1. GeSiN₂O (Cm): DFT-PBEsol a-axis length 5.649 Å, unit-cell edge length b 9.141 Å, unit-cell edge length c 5.007 Å, lattice parameter β (conventional cell) 90.51 degrees